DFT results

r2SCAN meta-GGA predicts that PbSnGe4S2Te4 in Cm, monoclinic (-1.5% biaxial strain parallel to (001)) (remark: without LO-TO splitting) has a highest zone-center phonon of 221 cm-1.
mBEEF gives K2PCl5 in I4mm, tetragonal a formation energy of -1.44 eV/atom.
r2SCAN meta-GGA predicts that ScTe in P4/nmm has a resistivity from phonons at 300 K (in the basal plane) of 58.58 μΩ cm, a resistivity from phonons at 300 K (along c) of 577.6 μΩ cm, an electron-phonon coupling constant λ of 0.797 and an electrons' mean free path at 300 K of 2.370 nm.
DFT (PBEsol) gives VRbTe3 in C222_1, orthorhombic (remark: without LO-TO splitting) a highest zone-center phonon of 308 cm-1.
mTASK gives InGeTe3 in P-31m, trigonal an electron effective mass of 0.18 m_e.
optB88-vdW gives Al5PtRu4 in P4/mmm, tetragonal (fixed Co4PtAl5 cell) a density of states within about 0.2 eV of the Fermi level of 0.498 states/eV per atom.
revTPSS gives Cd3S2Se in P-4m2, tetragonal a calculated band gap of 0.97 eV.
vdW-DF-C09 gives AuInSn in P4/nmm a formation energy of -0.09 eV/atom.
PBEsol+DMFT gives NiInSb in F-43m, cubic a largest lasting moment of a d shell in the paramagnet of 0.056 μB, a largest instantaneous moment of a d shell of 0.953 μB and a mass enhancement of the quasiparticles of 1.166.
r2SCAN+SOC predicts that Al3PtHf2 in Cmmm, orthorhombic (fixed Ti2PtAl3 cell) has a density of states within about 0.2 eV of the Fermi level of 0.461 states/eV per atom.
SG4 predicts that TaBiSrBaO6 in R3, rhombohedral has an electron effective mass of 0.62 m_e.
r2SCAN meta-GGA gives CrLa2CaO6 in R-3, rhombohedral (remark: doubtful: the run may have ended in a false, metastable or unconverged electronic or spin state) a lowest optical phonon at the zone centre (negative if imaginary) of -660.3 cm⁻¹.